Calculated properties

Crystal, Case, Functional, Remark, Quadrupole coupling C_Q of ⁶⁷Zn [MHz]
"amorphous mixed oxide of indium, gallium and zinc in the atomic proportions 2:1:3", "Zn atom (bonded to 3 O; 3.43 Å from the defect) at an O vacancy holding one H (charge +1; as H on metal; the missing O was bonded to 1 Ga and 2 Zn; nearest metals Ga at 1.8 Å, Zn at 1.9 Å, Zn at 2.1 Å, Zn at 2.9 Å and Ga at 3.3 Å)", LAK on r2SCAN geometries, such values missed their lab check; a learned potential made the glass, 52.2